Simulation summary

Calculations on Ba<sub>3</sub>CeCrS<sub>6</sub> (R-3c) with r2SCAN+rVV10 yield a distance to the next valence band of its spin of 0.04 eV and a distance to the valence top of the other spin of 1.82 eV.

With DFT (r2SCAN), we obtain for Y<sub>7</sub>Zn<sub>3</sub> (Amm2) a mean Bader charge (Y) of 0.77 e and a mean Bader charge (Zn) of -1.73 e.